Simulation summary

When Si: the Si(001) surface with 1 F, 1 Ge and 1 H added, and 1 Si removed, structure 1ad5b3 is calculated with PBEsol, the E_rel (start = 0) is -0.34 eV. When Ge: the Ge(001) surface with 1 O, 2 P and 2 H added, structure 0dcc43 is calculated with PBEsol, the E_rel (start = 0) is -2.99 eV. We ran PBEsol on SiO2: α-quartz with 1 B added, and 1 O and 1 Si removed, in charge state −1, structure baf008 and found that its E_rel (start = 0) is -4.18 eV. When HfO2: monoclinic HfO2 with 2 N and 1 Si added, and 1 Hf and 1 O removed, structure 8ef836 is calculated with PBEsol, the E_rel (start = 0) is -0.80 eV. When TiN: the TiN(001) surface with 1 Al and 2 H added, structure 08f86a is calculated with PBEsol, the E_rel (start = 0) is -7.21 eV. When SiC: 4H-SiC with 1 C, 1 O and 1 P added, in charge state −1, structure c2fffb is calculated with PBEsol, the E_rel (start = 0) is 0.85 eV. We ran PBEsol on InAs: the InAs(110) surface with 1 O and 1 Si added, structure 554baa and found that its E_rel (start = 0) is 1.29 eV. We ran PBEsol on C: diamond with 1 C and 3 H added, in charge state +1, structure e97019 and found that its E_rel (start = 0) is -2.22 eV. When AlN: AlN with 2 Ge added, and 2 Al and 1 N removed, in charge state +1, structure dce420 is calculated with PBEsol, the E_rel (start = 0) is -1.07 eV. When ZrO2: monoclinic ZrO2 with 2 N and 3 H added, in charge state +1, structure 16141f is calculated with PBEsol, the E_rel (start = 0) is -1.72 eV. We ran PBEsol on Al2O3: the α-Al2O3(0001) surface with 2 F, 2 O and 2 H added, structure 0584ef and found that its E_rel (start = 0) is -0.23 eV. When Cu: the Cu(111) surface with 2 Cu and 1 Si added, structure be2ea7 is calculated with PBEsol, the E_rel (start = 0) is 0.05 eV. We ran PBEsol on MoSe2: monolayer MoSe2 with 1 F, 2 Mo, 1 O and 2 H added, structure d4f333 and found that its E_rel (start = 0) is -4.90 eV. When MgO: MgO with 1 C and 2 O added, and 2 Mg removed, in charge state −2, structure f7ca1a is calculated with r2SCAN, the E_rel (start = 0) is -0.74 eV. We ran PBEsol on BN: monolayer hexagonal BN with 3 C added and 2 N removed, structure 2b9934 and found that its E_rel (start = 0) is -5.15 eV. When GaAs: GaAs with 1 Te added and 3 As removed, in charge state −1, structure b41fa1 is calculated with PBEsol, the E_rel (start = 0) is -0.54 eV. We ran PBEsol on InP: the InP(110) surface with 2 O and 4 H added, and 1 P removed, structure 422d22 and found that its E_rel (start = 0) is -1.89 eV. When In2O3: In2O3 with 1 N and 2 H added, in charge state −1, structure fe9f9b is calculated with PBEsol, the E_rel (start = 0) is -3.92 eV.